According to r2SCAN, the (010) surface of Ba2SmCu3O7 in Pmmm (ending in Ba2SmO3 over Cu3O4) has a vacuum work function of 2.25 eV. At the r2SCAN+rVV10 with HSE06 band edges level, the point defect C_As in Sr4SbAsO in I4mm (growth conditions most conducive to defect formation) shows an E_form at the VBM (q = +2) of 2.35 eV, an E_form at the VBM (q = +1) of 2.37 eV, an E_form at the VBM (q = 0) of 2.79 eV and an E_form at the VBM (q = -1) of 3.73 eV.